Within rev-vdW-DF2, Gd2S3-type Sc2O3 (remark: doubtful: it includes the strain energy of another functional's geometry) is found to have a heat of formation of -3.66 eV per atom. In experiments on Sc2O3 (Ia-3), the formation enthalpy is -1908.7 kJ/mol (298 K).

TiSb2O6F2 [P-3, No. 147] was studied in MS1 (remark: doubtful: it includes the strain energy of another functional's geometry), where its heat of formation equals -1.87 eV per atom.